First-principles data

- SrLa₃SbSe₄ (space group No. 129): r²SCAN formation energy -2.10 eV/atom
- Mg₃GeO₅ (space group No. 129): r²SCAN formation energy -2.56 eV/atom
- hohmannite (Fe₂O(SO₄)₂·8H₂O): r²SCAN+U+rVV10 formation energy -1.28 eV/atom
- nickel palladium telluride (Ni₂Pd₇Te) (space group No. 147): PBEsol formation energy -0.08 eV/atom
- Ca2Ni9O13 (space group Cm): r²SCAN formation energy -1.45 eV/atom
- iron aluminum germanide (FeAl₂Ge) (space group No. 136): r²SCAN formation energy -0.08 eV/atom
- AgCo2O4 (space group Imma): r²SCAN+U formation energy -0.84 eV/atom
- La-Ni-In compound La₂Ni₂In (space group No. 55): r²SCAN formation energy -0.45 eV/atom
- hafnium silver boride (Hf₂Ag₃B₃) (space group No. 164): r²SCAN formation energy -0.57 eV/atom
- calcium iron oxide (CaFeO₂) (space group No. 11): r²SCAN+U formation energy -2.35 eV/atom
- Mn2WO5 (space group P1): r²SCAN+U formation energy -2.14 eV/atom
- dysprosium manganese silicide (DyMnSi) (space group No. 129): r²SCAN formation energy -0.68 eV/atom
- ThNI (thorium nitride iodide) (space group No. 62): vdW-DF-cx formation energy -1.54 eV/atom
- silver tungsten telluride (Ag₄WTe₄) (space group No. 2): r²SCAN+rVV10 formation energy -0.05 eV/atom
- Ni2NbSi (space group I4/mmm): r²SCAN formation energy -0.40 eV/atom
- LiGaH4 (space group Pnma): r²SCAN formation energy -0.13 eV/atom